Computed values

When a freestanding sheet of Co1 Mn1 S2 in P-4m2, #115 (1 monolayer) is calculated with r2SCAN+D3(BJ), the E_form is -0.4 eV per atom.
When La substituting for Th in K2BaThS4 in P2/m (1 in 4) is calculated with hybrid DFT (HSE06), the computed max. energy gap near E_F is 3.362 eV and the computed electronic gap between occupied and empty levels is 0.000 eV.
We ran DFT (PBEsol) on Al1 N3 Sc2 in P2₁/m, #11 (remark: without LO-TO splitting) and found that its highest Γ-point phonon frequency is 704 cm-1.
When Fe3Ge in Cmcm is calculated with DFT (PBEsol), the unit-cell parameter a is 5.077 Å, the lattice constant b is 8.793 Å, the unit-cell edge length c is 4.160 Å, the mass per unit volume is 8.588 g/cm3, the mean NN distance is 2.493 Å and the average distance between Ge and its 12 nearest neighbours is 2.552 Å.
We ran hybrid DFT (HSE06) on substitutional Rh on the Co site (RhCo) in Al1 C1 Co2 Y1 in Cmcm, #63 (1 of 12 replaced) and found that its ΔE_sub is -1.6 eV.
We ran DFT (r2SCAN) on the (110) face of C1 Hf1 N1 Ti1 in P4/mmm, #123 (d_slab = 8.8 Å) and found that its mean NN distance is 2.135 Å, its separation of the film's two opposite outermost atomic planes is 6.719 Å and its minimum interatomic distance is 2.027 Å.
We ran DFT (PBEsol) on NiAlS2 in I-42d and found that its electronic DOS in a window of about ±0.2 eV centered on the Fermi energy is 0.570 states/eV per atom, its degree of spin polarisation around E_F is -68.72 % and its maximum local spin moment is 0.754 μB.
We ran DFT (PBEsol) on a neutral vacant Mn site (VMn) in Al1 Cr3 Mn2 Se8 in R-3m, #166 (28-atom simulation cell) and found that its M_tot per cell is 31 μB and its maximum local spin moment is 4.009 μB.
We ran DFT (PBEsol) on the (110) face of Au1 Bi1 in Fm-3m, #225 (d_slab = 18.6 Å) and found that its electronic DOS in a window of about ±0.2 eV centered on the Fermi energy is 0.490 states/eV per atom.
We ran HISS+SOC on the (10-10) face of Nb1 Si1 Ti1 in P-62m, #189 (d_slab = 5.9 Å) and found that its computed bandgap is 0.0 eV.
When rubidium trichlorostannate in Amm2, #38 is calculated with PET-OMat-S (machine-learned potential) (remark: doubtful: it relaxed to a cell whose proportions differ from the given one's by over 8%), the mean atomic volume is 39 Å3/atom.
We ran DFT (PBEsol) on Hf substituting for Sc in ScAgZn2 in Fm-3m (1 in 8) and found that its ΔE_sub is 0.7 eV.
We ran DFT (PBEsol) on Pt4Si in P4/nmm (remark: without LO-TO splitting) and found that its highest Γ-point phonon frequency is 417 cm-1.
We ran DFT (r2SCAN) on substitutional vanadium on the Mn site in Ge2 Mn1 Zr1 in P4/nmm, #129 (1 of 8 replaced) (remark: doubtful: the reference from which the result counts may be unsound) and found that its ΔE_sub is -0.7 eV.
We ran rVV10 on Br2 I1 Tl1 in C2/m, #12 and found that its computed max. energy gap near E_F is 1.321 eV and its computed electronic gap between occupied and empty levels is 1.321 eV.
When Ta2VW3 in P4/mmm is calculated with r2SCAN+SOC, the E_form is -0.1 eV per atom.
We ran DFT (PBEsol) on the (110) face of Nb6 Ru7 Ta1 in C2/m, #12 (d_slab = 8.5 Å) and found that its electronic DOS in a window of about ±0.2 eV centered on the Fermi energy is 0.818 states/eV per atom.
When a neutral O interstitial in Ti3Co in Cmcm (24-atom cell) is calculated with r2SCAN+rVV10, the electronic DOS in a window of about ±0.4 eV centered on the Fermi energy is 1.063 states/eV per atom.
We ran DFT (PBEsol) on Sc1 Te1 Y1 in P4/nmm, #129 and found that its C33 is 126.9 GPa, its C44 is 42.49 GPa, its Hill-averaged Poisson ratio is 0.287, its longitudinal wave velocity of the polycrystalline aggregate is 4.563 km s⁻¹, its transverse elastic wave velocity in the polycrystal is 2.492 km s⁻¹ and its Debye temperature from elastic wave velocities is 286.4 K.
We ran optB88-vdW on the (100) face of Mg2 Rh2 Sr1 in P4/mbm, #127 (d_slab = 7.8 Å) and found that its electron work function is 3.4 eV.
We ran PET-OMat-S (machine-learned potential) on Fe3RuCoNi2 in Amm2 and found that its maximum zone-centre phonon frequency ω_max of the modelled cell is 298.7 cm-1.
We ran HISS on substitutional Sr on the W site (SrW) in delta-tungsten mononitride in P-6m2, #187 (1 of 18 replaced) and found that its electronic DOS in a window of about ±0.4 eV centered on the Fermi energy is 0.273 states/eV per atom.
When substitutional Cr on the Nb site (CrNb) in 2H-niobium(IV) selenide (1 of 8 replaced) is calculated with HSEsol (remark: doubtful: the cells may be in different spin or electronic states, so their differences needn't come from the stated change), the M_tot per cell is 0.991 μB.
When substitutional Te on the Se site (TeSe) (site 4 of 4) in Cd2 Mg1 S1 Se2 in Cm, #8 (1 of 12 replaced) is calculated with DFT (r2SCAN), the unit-cell parameter a is 15.66 Å, the lattice constant b is 4.256 Å, the unit-cell edge length c is 10.11 Å, the average distance from the impurity site to the 4 nearest atoms is 2.769 Å and the relative change in volume per atom is 1.280 %.
We ran r2SCAN+SOC on the (100) face of Br1 Cl3 Cs2 Sn1 in I4mm, #107 (d_slab = 5.5 Å) (remark: doubtful: it includes the strain energy of another functional's geometry) and found that its surface energy per unit area is 0.1 J m⁻².
We ran hybrid DFT (HSE06) on the (001) face of Ta5 Ti1 W6 in Immm, #71 (d_slab = 20.3 Å) (remark: doubtful: it includes the strain energy of another functional's geometry) and found that its surface energy per unit area is 3.1 J m⁻².
When the (110) face of Hf1 Mg1 Zn2 in Fm-3m, #225 (d_slab = 9.1 Å) is calculated with hybrid DFT (HSE06), the computed bandgap is 0.0 eV.
We ran HSE03 on the (001) face of Pb2 S1 Se1 in P4/nmm, #129 (d_slab = 12.3 Å) and found that its electron affinity is 3.2 eV.
We ran DFT (r2SCAN) on Cd3 Cu2 Pt1 Y3 in P-62m, #189 and found that its mass per unit volume is 8.009 g/cm3, its mean NN distance is 2.834 Å, its unit-cell parameter a is 7.402 Å, its unit-cell edge length c is 4.047 Å and its average distance between Cd and its 12 nearest neighbours is 3.124 Å.
When substitutional Sn on the vanadium site (Sn(V)) in Ru1 Ta6 V1 in I4/mmm, #139 (1 of 4 replaced) is calculated with HISS, the electronic DOS in a window of about ±0.4 eV centered on the Fermi energy is 0.656 states/eV per atom.
When the (110) face of Ag1 Zn4 in I4/m, #87 (d_slab = 4.3 Å) is calculated with DFT (r2SCAN), the surface energy per unit area is 1.1 J m⁻².
We ran DFT (PBEsol) on neutral Pd on the Si site (PdSi) (next to 4 Ni, 4 Pd and 1 Pt) in Ni2 Pd1 Pt1 Si2 in P4mm, #99 (24-atom simulation cell) and found that its electronic DOS in a window of about ±0.4 eV centered on the Fermi energy is 0.496 states/eV per atom.